Simulation summary

corundum (Al2O3), phosphorus at the oxygen position, net spin 0 μB at charge +7 and 1 μB at charge +6 | HISS (remark: it has rearranged away from the named sites; one charge is never the lowest (negative U); the same atoms are lower as another defect; an unsure charge correction; this method missed its lab check) | transition level (7+/6+) above Ev 4.12 eV | transition level (7+/6+) below Ec 5.32 eV
ZrHfO4 (Pc), complex of nitrogen at the oxygen position and aluminum at the zirconium position, an ordered alloy, in its lowest form at each charge | hybrid DFT (HSE06) (remark: not checked against measurements) | transition level (+/-) above Ev 2.43 eV | pressure coefficient of the energy separation from the VBM up to the (+1/-1) level -7 meV/GPa | d[EC − ε(+1/-1)]/dP 18 meV/GPa
B4C (Cm), phosphorus at the carbon position, on the 2a site with 6 B neighbours at a mean 1.74 Å | G0W0@r2SCAN + r2SCAN relaxation energies (remark: the host's gap may be too narrow; not converged with the cell's size; not checked against measurements) | transition level (+/-) above Ev 3.11 eV
Si-I, tungsten in an interstitial position, net spin 1 μB at charge +1 and 0 μB at charge 0 | DD-r2SCAN | donor level (+/0) above Ev 0.33 eV | donor level (+/0) below Ec 0.82 eV; vs expt.: Si (Fd-3m): defect level above the valence band 0.4 eV (for W, donor, interstitial W, DLTS)